Simulation summary

rev-vdW-DF2 run on Sn_Si in δ-Ni2Si(100) (Ni termination, depth 3.5 Å), axes b < a < c finished: vertical offset of Sn above the highest atoms of the clean substrate = -3.41 Å, deviation of the tin atom from the regular lattice position = 0.12 Å, nearest-neighbor Sn–Ni distance = 2.44 Å, Bader charge of the tin atom = 0.49 e, max. host atom displacement = 0.34 Å
rev-vdW-DF2 run on single Sn-for-W substitution in the uppermost atomic plane of W(100) finished: vertical offset of Sn above the highest atoms of the clean substrate = 0.50 Å, deviation of the tin atom from the regular lattice position = 0.56 Å, nearest-neighbor Sn–W distance = 2.98 Å, Bader charge of the tin atom = -0.02 e, max. host atom displacement = 0.27 Å